crystal  space group  method  result  measured
tetragonal Gd-Co-Ga compound GdCoGa5  P4/mmm, #123  r2SCAN  average QTAIM charge of Gd 1.31 e; average QTAIM charge of Co -0.56 e; average QTAIM charge of Ga -0.15 e  -
hexagonal Ba-Co-Ga compound BaCo2Ga9  P6/mmm, #191  r2SCAN  Drude plasma energy ħΩ_p 3.31 eV; Fermi-surface rms average of v_F 7.31 ×10⁵ m/s; bulk resistivity × electron mean free path 33.9 ×10⁻¹⁶ Ω m²; ħω_p,min 2.98 eV; highest plasma frequency ω_p in any direction 3.88 eV; resistivity × MFP along the best axis 25.0 ×10⁻¹⁶ Ω m²  -
tetragonal ScNi2Si2 (scandium nickel silicide)  P4/nmm, #129  r2SCAN  nearest-neighbour Ni–Si distance 2.22 Å; nearest-neighbour Sc–Si distance 2.89 Å  -
trigonal NaMgRhF6 (sodium magnesium rhodium fluoride)  P-31c, #163  r2SCAN  m_h (∥ ab) 37 mₑ  -
orthorhombic AgIO2F2  Cmcm, #63  r2SCAN+rVV10  nearest-neighbour I–O distance 1.80 Å; nearest-neighbour I–F distance 2.01 Å; nearest-neighbour Ag–O distance 2.21 Å  -
tetragonal CaVF4 (calcium vanadium fluoride)  I4_1md, #109  r2SCAN+U shifted to the HSE06 gap  E_onset (direct absorption, α = 1/μm) 4.66 eV; calculated excess of the optical onset over the energy gap 1.23 eV; E_onset (direct absorption, α = 10/μm) 9.46 eV; α_direct at λ = 589 nm 0.00 per μm; limiting efficiency of a 0.5-micrometre-thick solar cell based on the direct absorption spectrum 0.0 %  -
wurtzite aluminum phosphide  P6_3mc, #186  r2SCAN  bandgap pressure coefficient α_P -8.4 meV/GPa; calculated band gap volume deformation potential 0.76 eV; calculated volume deformation potential of the minimum direct band gap -3.60 eV; hydrostatic bulk modulus 90.4 GPa  AlP (F-43m): bulk modulus = 95 GPa
orthorhombic scandium(III) telluride  Fddd, #70  HSE06  calculated direct gap E_g^dir 0.60 eV; calculated electronic band gap E_g with SOC included 0.25 eV; calculated direct band gap with SOC 0.25 eV  -
monoclinic CsPb(BF4)3  Cm, #8  r2SCAN  calculated direct band gap with SOC 6.18 eV  -
cubic Mg-Pd-Pt compound MgPd2Pt  Fm-3m, #225  r2SCAN  volume-normalised absorption cross-section of a small spherical particle in water over 400–700 nm 16 μm²/μm³; volume-normalised absorption cross-section of a small spherical particle in water over 700–1350 nm 6.0 μm²/μm³  -
monoclinic La2CuZrO6 (lanthanum copper zirconium oxide)  P2_1/m, #11  r2SCAN  calculated band gap E_g 0.77 eV  -
Mg3Ru5P4  Pm  r2SCAN  (ρλ)_max (worst transport axis) 39.0 ×10⁻¹⁶ Ω m²  -